crystal, space group, case, theory, remark, result
HfSe3, -, "point defect Vac_Hf (q = 0) in a sheet, 32-atom supercell", HSE06, doubtful, workfunction 5.77 eV
BiBO3, P21/c, "(1 0 0) surface, thickness t = 12.4 Å", MS-PBEl, -, conduction band minimum below the vacuum level 1.88 eV
Cr2Rh3Zn, P4/mmm, "(1 1 0) surface, thickness t = 8.5 Å", PBEsol, -, average nearest-neighbor distance 2.512 angstrom; film thickness (nucleus to nucleus) 6.808 angstrom; smallest interatomic separation 2.462 angstrom
BaRh2In, R-3m, "(11-20) surface, thickness t = 11.5 Å", PBEsol, -, workfunction 3.43 eV